DFT results

| Crystal | Space group | Case | Theory | Remark | Calculated E_gap [eV] | lab value |
|---|---|---|---|---|---|---|
| B3N2P | Fmm2, No. 42 | at 3 GPa | r²SCAN+D3(BJ) | doubtful: the gap is so narrow that the bands may be crossed or inverted | 0.11 | - |
| Ag4NiIn3 | P2/m | +2% biaxial strain in the (100) plane | WC | - | 0.00 | - |
| MoRh | Cmmm, No. 65 | - | r²SCAN | - | 0.00 | MoRh (phase not stated): band gap 0 eV (a metal, no gap) |
| Al4PAsSb2 | Cm, No. 8 | under uniaxial strain of +3% in the [001] direction | GW (G₀W₀@r²SCAN) | - | 1.49 | - |
| C16H11BrO | P21/c, No. 14 | at 1.5 GPa | DD-PBE0+SOC | - | 3.43 | - |
| CuIn2Bi | R3m, No. 160 | +2.4% isotropic strain within the (0001) plane | r²SCAN-L | - | 0.00 | - |
| PdCu2Zn2 | R-3m, No. 166 | - | GAM | - | 0.00 | - |
| TiCo4Cu | F-43m, No. 216 | - | WC | - | 0.00 | - |